1. single gas-phase pair of neutral Kr and W atoms, lowest electronic state found, classical scattering, repulsive part of the potential, vs. center-of-mass energy: scalar-relativistic r2SCAN (remark: not checked against measurements) momentum-transfer cross section (at 100 eV) 5.10 Å², momentum-transfer cross section (at 300 eV) 3.22 Å², momentum-transfer cross section (at 1000 eV) 1.80 Å², momentum-transfer cross section (at 3000 eV) 0.997 Å²
2. baddeleyite-type HfO2, Mg replacing Hf (MgHf), total magnetic moment 0 μB for q = 0 and 1 μB for q = -1: r²SCAN (remark: one charge is never the lowest (negative U)) mass-weighted displacement ΔQ between the charge states (0/-1) 5.75 amu^½ Å, largest displacement of an atom between the charge states (0/-1) 0.83 Å
3. amorphous In-Ga-Zn oxide (In:Ga:Zn = 2:1:1), O atom (bonded to 1 In and 2 Ga; 2.73 Å from the defect) at interstitial H (charge +1; as a hydroxyl; nearest metals In at 2.6 Å, Ga at 2.6 Å, In at 2.6 Å, Ga at 2.6 Å and In at 2.9 Å): r²SCAN (remark: not checked against measurements; a learned potential made the glass; includes a lasting rearrangement of the glass; without the cell's charged background, about 0.2 eV higher per unit of positive charge; with the core hole its sign may differ) initial-state O 1s binding-energy shift (relative to its element's mean in the defect-free film) -0.13 eV, initial-state O 1s binding-energy shift (relative to the same atom without the defect) -0.02 eV
4. ZrHfO4 (Pc, monoclinic), Zr vacancy (VZr), polar orthorhombic phase, Hf and Zr in alternate (001) planes, charge -2, atom: Zr with 6 O at 2.00 to 2.27 Å, 3.8 Å from the defect: r²SCAN Bader charge of Zr (ground state) 2.63 e, change in the Bader charge of Zr (from the perfect crystal) -0.04 e